Computed values

* HfTi7N8 (space group Fm-3m): r²SCAN free-carrier plasma frequency 6.84 eV, v_F,rms 6.54 ×10⁵ m/s, ρλ 7.15 ×10⁻¹⁶ Ω m²